Computed values

Task: estimate the spin-polarized r2SCAN+rVV10 on geometries relaxed without spin result for a shorted metal-ferroelectric-metal structure of Pca2_1 Hf0.5Zr0.5O2(001) with Ti-terminated TiN(111) as top and bottom electrodes (8 cation planes thick, ordered alloy, rock-salt TiN strained to fit the film, abrupt single-domain model, polarization counted from cubic fluorite, polarized from bottom to top, with one O vacancy between cation planes 2 and 3 from the bottom, on a site that is threefold in the bulk, one per 79 Å², neutral cell) (remark: not checked against measurements; the film became distorted at an interface).
Answer: VFE (uncorrected, relative to O2 at 0 K) 6.81 eV